Calculated properties

Task: estimate the PET-MAD-S 1.6 (machine-learned potential) result for ordered PbS0.75Te0.25 (space group C2/m, No. 12).
Answer: formation enthalpy -0.6 eV atom⁻¹

Q: What does MACE-MPA-0 (machine-learned potential) give for ordered Sc0.25Ga0.25Al0.5N (space group P-42m, No. 111)?
A: The formation enthalpy is -1.2 eV atom⁻¹.

Q: What does DFT (LDA) give for ordered Hf3Te0.5Se1.5 (space group Amm2, No. 38) (remark: doubtful: it includes the strain energy of another functional's geometry)?
A: The formation enthalpy is -0.9 eV atom⁻¹.

Q: What does DFT-r2SCAN give for ordered Ta1.75Nb0.25Pt (space group I4mm, No. 107)?
A: The formation enthalpy is -0.5 eV atom⁻¹.

Q: What does BEEF-vdW give for ScHf2N3 (space group Immm, No. 71) (remark: doubtful: it includes the strain energy of another functional's geometry)?
A: The formation enthalpy is -1.8 eV atom⁻¹.

Task: estimate the TM result for LiNaSO4 (space group I-4).
Answer: formation enthalpy -1.9 eV atom⁻¹

Q: What does PET-OMAD-S (machine-learned potential) give for ZrIrSi (space group Pnma)?
A: The formation enthalpy is -1.2 eV atom⁻¹.

Task: estimate the DFT-r2SCAN result for Al7P3As4 (space group R3m, No. 160).
Answer: formation enthalpy -0.7 eV atom⁻¹